Calculated properties

compound, symmetry, system, theory, remark, result
"Si(GeH3)3-GeH3 + H2SO5 reaction in water (Si–Ge bond oxidation, cluster model of SiGe)", -, "3 additional explicit water molecules, 1 M preassociated etchant, single-step oxidation", B3LYP-D4/C-PCM, this method missed its lab check; ωB97M-V's barriers for Ge and SiGe are far above those from measured etch rates, "Gibbs free energy rise ΔG (25 °C, between the two barrier-defining points of ωB97M-V) 112.4 kJ/mol"
magnesium aluminate spinel, -, Rh incorporated on the Mg sublattice, DFT-r2SCAN, the spin is unsure, unpaired-electron count n_unp at a net charge of +3 0.0; unpaired-electron count n_unp at a net charge of +2 1; unpaired-electron count n_unp at a net charge of +1 2; unpaired-electron count n_unp at a net charge of 0 3; unpaired-electron count n_unp at a net charge of -1 2; unpaired-electron count n_unp at a net charge of -3 0.0
amorphous In-Ga-Zn oxide (In:Ga:Zn = 1:2:1), -, metal atom (of those within 4 Å) whose 1s level changes most at interstitial H (charge +1), HSE06 on r2SCAN geometries, such values missed their lab check; a learned potential made the glass; some sites include a lasting rearrangement of the glass, absolute ⁷¹Ga C_Q (highest of 9 sites where that metal is Ga) 23.6 MHz; 1σ scatter in the magnitude of C_Q(⁷¹Ga) over 9 sites occupied by Ga 3.8 MHz; average magnitude of ⁷¹Ga C_Q in GaO_4 environments (5 sites) 20.3 MHz; average magnitude of ⁷¹Ga C_Q in GaO_5 environments (4 sites) 16.9 MHz
amorphous In-Ga-Zn oxide (In:Ga:Zn = 5:1:6), -, "Ga atom (bonded to 5 O; to 4 O without the defect; 3.46 Å from the defect) at an O vacancy holding one H (charge -1; as H on metal; the missing O was bonded to 4 Zn; nearest metals Zn at 1.8 Å, Zn at 1.9 Å, Zn at 2.1 Å, Zn at 2.1 Å and Ga at 3.5 Å)", HSE06 on r2SCAN geometries, "such values missed their lab check; a learned potential made the glass; it may ionize in a larger cell; metals trap two of the electrons, and in HSE06 such forms are almost never as stable as charge +1", ⁷¹Ga C_Q -11.8 MHz
N substituting for O near the a-Al2O3/a-InGaZn4O7 interface, -, at a depth of 6.4 Å in amorphous InGaZn4O7 from interface 1, TASK, one site in one model; shallow levels aren't counted; a nearby site is lower; a lower state of another sort isn't counted; includes a wider rearrangement of the stack; a more oxidized form may be more stable, thermodynamically stable charge state with EF at the valence band maximum of amorphous InGaZn4O7 5 e
Si–O bond cleavage in Si(OH)2F-OSi(OH)3 (a cluster model of SiO2) by H3PO4 in aqueous solution, -, "microsolvated by 6 extra waters, 1 mol/L etchant, associative route", ωB97M-V/C-PCM//B3LYP-D4, this method missed its lab check, Gibbs free energy barrier at 25 °C (largest rise from the reactants or any preceding minimum) 69.0 kJ/mol; decadic logarithm of the Eyring–Polanyi rate per bond in s⁻¹ at 25 °C with etchant at 1 mol dm⁻³ 0.7
α-cristobalite SiO2(101) with 4.9 NH2 per nm², -, "O atom (in CHO; bonded to C, and to Si of the surface) of reacted CO (turned into CH2NO (with NH2 from the slab, on Si)), coverage 0.61 per nm²", r2SCAN on r2SCAN+rVV10 geometries, "one of several forms of this termination; the surface is metastable, as it has a lower form; other products may be lower", "atoms-in-molecules (AIM) charge on O in the ground state -1.40 e; net Bader charge of the core-ionized oxygen atom, core-hole charge included -0.80 e; number of electrons gained by the adsorbate on core-hole formation from Bader analysis, which overestimates the charge transfer 0.41"
cubic boron arsenide, -, "O in an interstitial position, neutral charge state", r2SCAN + T-matrix, "not checked against measurements; rough, as an atom is too loosely held to be harmonic", "lowest frequency of resonant phonon scattering, identified from phase shifts, sharp or broad 1.5 THz"
"In-Ga-Zn oxide (amorphous, 1:1:2 metal atomic ratio)", -, "In atom (neighbours O at 2.08, 2.08, 2.21, 2.24, 2.32 and 2.45 Å; nearest metal Zn at 2.96 Å; 7.18 Å from the defect) at an O vacancy holding one H (charge 0; as H on metal; the missing O was bonded to 2 Ga and 1 Zn; nearest metals Ga at 1.5 Å, Zn at 2.0 Å, In at 3.0 Å, Zn at 3.2 Å and Zn at 3.3 Å)", DFT-r2SCAN, not checked against measurements; a learned potential made the glass; this method's Ga and In couplings were 30 to 70% too small in two measured radicals; the isotropic part lacks core polarization; this form is never the stable one in HSE06, A_iso(¹¹⁵In) 66.0 MHz; smallest-magnitude principal value of the ¹¹⁵In hyperfine tensor 64.0 MHz; principal hyperfine parameter Aii of ¹¹⁵In (second largest in magnitude) 64.2 MHz; principal value of A(¹¹⁵In) with the largest magnitude 69.9 MHz
Sc in place of one Si atom in the top plane of the Mo/Si-terminated tetragonal MoSi2(110) surface, -, -, BEEF-vdW on rescaled rev-vdW-DF2 geometries, the same calculation in rev-vdW-DF2 missed its lab check on pure metals, "substitution energy E_sub (Sc on the Si site, elemental solid reference states) -0.41 eV; ΔE_seg (this site minus the equivalent site at 4.5 Å depth) -1.59 eV"
Si on C's site near the interface of nitrided SiO2 on the polar faces of 4H-SiC, -, "3.8 Å into the 4H-SiC from interface 1, the Si face, (0001), of 4H-SiC against nitrided SiO2, at a site bonded to 4 Si, Fermi level at the VBM of 4H-SiC, against Si and graphite", DFT-r2SCAN, one site in one model; not checked against measurements, defect formation energy in charge state +1 3.88 eV; defect formation energy in charge state 0 3.95 eV
monoclinic hafnium oxide, -, "Sr incorporated on the Hf sublattice neighboring S incorporated on the O sublattice, charge -1, spin 1/2, on the O site with 3 Hf at a mean 2.08 Å, about C1 symmetry, nucleus: S with 2 O at 2.33 to 2.56 Å, 3 Hf at 2.44 to 2.73 Å and 1 Sr at 2.92 Å, part of the defect and with the most spin", DFT-HSE06, this charge is never the stable one, CQ(³³S) -30.7 MHz; η_EFG 0.11; ∫(ρ↑ − ρ↓) dV over the atom's Voronoi cell 0.576 electrons; atomic s spin population ρs (PAW sphere) 0.015 electrons; PAW-sphere p spin population of the atom 0.378 electrons; atomic d spin population ρd (PAW sphere) 0.004 electrons
"Ga(OH)2(H2O)-PH2 + H2O2 reaction in water (Ga–P bond oxidation, cluster model of GaP)", -, "without extra explicit H₂O, c(etchant) = 1 mol/L, stepwise oxidation route", r2SCAN-D4/SMD//B3LYP-D4, this method missed its lab check; includes the metal's uptake of water; the metal may hold too few waters, "reactant-complex free energy at 25 °C, referenced to the free reactants 0.5 kJ/mol; Gibbs energy of the first transition state relative to the separated reactants (Ga-O forms, Ga-O breaks and H transfer, 25 °C) 48.6 kJ/mol; G(first intermediate) − G(separated reactants) at 25 °C (intermediate with the bond intact and a new non-water group on the metal) 1.3 kJ/mol; Gibbs free energy of TS2 (3 H transfers) relative to the separated reactants at 25 °C 66.6 kJ/mol; Gibbs free energy of the second intermediate (bond intact, new non-water ligand on the metal) relative to the separated reactants at 25 °C 14.4 kJ/mol; free energy of transition state 3 relative to the isolated reactants, P-O bond forming while the Ga-P and O-O bonds break with H transfer, 25 °C 40.2 kJ/mol"
wurtzite beryllium oxide, -, Nb incorporated on the Be sublattice, G₀W₀@r2SCAN + r2SCAN relaxation energies, less sure for a partly filled d or f shell; a charge may not be stable; the host's gap may be too narrow; not converged with the cell's size; not checked against measurements, transition level ε(2-/-) measured from the VBM 9.36 eV
diamond cubic Si, Fd-3m, "S on Si's site next to interstitial Ni, charge +1, spin 1/2, about C1 symmetry, nucleus: Ni with 1 S at 2.22 Å and 5 Si at 2.28 to 2.57 Å, part of the defect and with the most spin", DFT-HSE06, "transition-metal guests' couplings missed their lab check; much of the isotropic part may be the PAW potential's error; the orbital term is left out, and may be large", A_iso(⁶¹Ni) -110 MHz
"Lu-doped InGaZnO4 (R3m, 6.25% of In sites, 7.7×10²⁰ cm⁻³)", -, "crystal in which Ga and Zn occupy separate layers, dopants in the neutral charge state, periodically repeated, pristine-host r2SCAN cell, 3m point symmetry at the dopant site", DFT-r2SCAN, not checked against measurements, mean bond distance between the lutetium atom and its first neighbours 2.215 Å; minimum nearest-neighbor bond length d_min of Lu 2.202 Å; largest first-shell Lu–neighbor separation 2.228 Å; deviation of the lutetium position from the ideal site 0.13 Å; mean nearest-neighbour distance at the substitution site in the pristine host 2.188 Å